Computed values

With r2SCAN meta-GGA, we obtain for Pt_Pd (next to 8 Zr) in tetragonal ordered Hf0.5Zr1.5Pd (P4mm) (substituted fraction x = 1/8) a substitutional energy of -0.9 eV.
With HSEsol, we obtain for a (100)-oriented orthorhombic CuKO2 surface (Cmcm) (6.7 Å thick) a valence band maximum below the vacuum level of 5.1 eV.
Calculations on the (11-20) surface of Mn2AuC (R-3m) (4.3 Å film) with DFT (PBEsol) yield a total magnetic moment per atom of 1.4 μB/atom.
Calculations on monoclinic Ir3Y (C2/m) with HSE06 hybrid DFT yield a density of states within about 0.4 eV of the Fermi energy of 0.614 states/eV per atom.
Calculations on orthorhombic CuRhTi (Cmcm) with rMS-RPBEl (remark: doubtful: it includes the strain energy of another functional's geometry) yield a ΔH_f of -0.5 eV atom⁻¹.
Calculations on Sb_O in monoclinic AgNCO (P2_1/m) (substituted fraction x = 1/8) with RS-DDH yield a calculated energy separation between the highest filled and lowest empty states of 1.900 eV and a net μ_spin per cell of 1 μB.
Calculations on a (001)-oriented tetragonal In6Pt4Ba surface (I-42m) (10.0 Å thick) with r2SCAN+SOC (remark: doubtful) yield a density of states within about 0.2 eV of the Fermi energy of 0.633 states/eV per atom.
With DFT (PBEsol), we obtain for a (11-20)-oriented rhombohedral MoTaN surface (R3m) (5.9 Å thick) (remark: doubtful: the cell's symmetry or starting geometry may have kept it from a lower structure) a density of states within about 0.2 eV of the Fermi energy of 0.831 states/eV per atom.